DFT results

When a surface Ga atom (bonded to 4 O, and to N of the adsorbate; 2.0 Å below the adsorbate-free surface's top heavy atom) beside intact adsorbed In(NMe2)3 on bare amorphous InGaZnO4 (coverage 0.86 per nm²) is calculated with r2SCAN ΔSCF on r2SCAN+rVV10 geometries (remark: its lab check passed, but had no case like this; one small patch, and a learned potential made the glass), the Ga 2p3/2 core-level shift with respect to the substrate line is 0.15 eV, the initial-state contribution to the substrate-referenced gallium 2p3/2 binding-energy shift is 0.04 eV and the final-state relaxation term in BE(Ga 2p3/2) − BE(substrate Ga 2p3/2) is 0.11 eV.